Computed values

With HSEsol, we obtain for a slab cut parallel to the (001) plane of MoTi2Ge2Si4 (≈13-Å-thick layer, indices in the ordered crystal's lattice basis) a density of states within about 0.2 eV of the Fermi level of 0.499 states/eV per atom. With r²SCAN, we obtain for a slab cut parallel to the (100) plane of Co-Pt-Ni compound Co3Pt4Ni2 (roughly 8 angstroms thick, using the ordered phase's crystallographic axes, outermost platinum atoms replaced by copper) a density of states within about 0.2 eV of the Fermi level of 0.748 states/eV per atom, a spin polarisation near the Fermi level of -51.81 % and a largest spin moment on one atom of 2.182 μB. With BEEF-vdW, we obtain for a (11-20)-oriented surface of O3-TiNaS2 (film 3.5 angstroms in thickness) a density of states within about 0.2 eV of the Fermi level of 1.291 states/eV per atom. With rev-vdW-DF2, we obtain for a 2D form of ordered HfS0.5Te1.5 (C2/m) (number of layers: 3) a density of states within about 0.2 eV of the Fermi level of 0.190 states/eV per atom. With r²SCAN, we obtain for a (11-20)-oriented surface of AuCrTe2 (gold chromium telluride) (R-3m) (film 9.9 angstroms in thickness) a density of states within about 0.2 eV of the Fermi level of 0.206 states/eV per atom, a spin polarisation near the Fermi level of 56.26 % and a largest spin moment on one atom of 3.573 μB. Calculations on the (10-11) surface of 4H-Ag (P63/mmc) (6.6 Å film) with SCC-DFTB (tight binding) yield a density of states within about 0.2 eV of the Fermi level of 0.351 states/eV per atom. Calculations on Nb4V2C3 (P31m) with r²SCAN+rVV10 yield a density of states within about 0.2 eV of the Fermi level of 0.405 states/eV per atom. Calculations on the Mg-In compound Mg7In2 (P-31m) with WC (remark: doubtful) yield a density of states within about 0.2 eV of the Fermi level of 0.323 states/eV per atom. Calculations on Mg4ScSe5 (magnesium scandium selenide) (I4/mmm) with HSE yield a density of states within about 0.2 eV of the Fermi level of 0.196 states/eV per atom. With WC, we obtain for a (111)-oriented surface of W-Ir compound WIr3 (Pm-3m) (film 4.5 angstroms in thickness) a density of states within about 0.2 eV of the Fermi level of 1.161 states/eV per atom. Calculations on the (110) surface of MnFe2Ge (Fm-3m) (4.0 Å film) with r²SCAN yield a density of states within about 0.2 eV of the Fermi level of 0.563 states/eV per atom, a spin polarisation near the Fermi level of -13.92 % and a largest spin moment on one atom of 3.980 μB. With GGA-PBEsol, we obtain for a (100)-oriented surface of ScTi2PtN (scandium titanium platinum nitride) (I4/mcm) (film 11.4 angstroms in thickness) a density of states within about 0.2 eV of the Fermi level of 0.663 states/eV per atom. Calculations on a slab cut parallel to the (10-10) plane of Mg-Y-Au compound Mg3Y2Au4 (≈8-Å-thick layer, indices in the ordered crystal's lattice basis) with GGA-PBEsol yield a density of states within about 0.2 eV of the Fermi level of 0.521 states/eV per atom. Calculations on the (111) surface of Mg6Si2N (Fm-3m) (4.9 Å film) with r²SCAN (remark: doubtful) yield a density of states within about 0.2 eV of the Fermi level of 0.388 states/eV per atom. With GGA-PBEsol, we obtain for a (100)-oriented surface of ScSnTe (scandium tin telluride) (P4/nmm) (film 10.1 angstroms in thickness) a density of states within about 0.2 eV of the Fermi level of 0.594 states/eV per atom. With MS0, we obtain for a (001) film of Sr3Rh4Zn2 (about 8 Å thick (on the ordered crystal's own axes), with Pd for the outermost Rh) (remark: doubtful) a density of states within about 0.2 eV of the Fermi level of 0.683 states/eV per atom.